alpha-quartz silica, -1% biaxial strain in the (0001) plane by Vashishta (force field) -> strain energy per atom 0.597 meV atom⁻¹, average in-plane stress (tensile positive) -0.771 GPa
barium zincate (P3_121, No. 152), +1.5% biaxial strain in the (0001) plane by rigid-ion Morse (force field) -> strain energy per atom 2.609 meV atom⁻¹, average in-plane stress (tensile positive) 1.625 GPa
BST50 (P4/mmm, No. 123), +1% uniaxial strain along [001], other dimensions held by PBE -> strain energy per atom 1.113 meV atom⁻¹, σ (uniaxial, tension positive) 2.798 GPa
wurtzite ZnS (P63mc), -2.4% biaxial strain in the (11-20) plane by PBE -> strain energy per atom 9.715 meV atom⁻¹, average in-plane stress (tensile positive) -3.074 GPa
MnCu5 (P2/m, No. 10), +0.75% uniaxial strain along [001] by MACE-MPA-0 (machine-learned potential) -> strain energy per atom 0.424 meV atom⁻¹, σ (uniaxial, tension positive) 1.456 GPa
Pd2TeSe3 (P21), +0.8% biaxial strain in the (010) plane by MACE-MPA-0 (machine-learned potential) -> strain energy per atom 0.655 meV atom⁻¹, average in-plane stress (tensile positive) 0.609 GPa
SnGe7 (R3), +3.6% biaxial strain in the (0001) plane, other dimensions held by PET-MAD-S 1.6 (machine-learned potential) -> strain energy per atom 22.41 meV atom⁻¹, average in-plane stress (tensile positive) 4.115 GPa
Ga3AlAs3Sb (Cm, No. 8), +1.6% uniaxial strain along [001], other dimensions held by PBEsol -> strain energy per atom 2.173 meV atom⁻¹, σ (uniaxial, tension positive) 1.902 GPa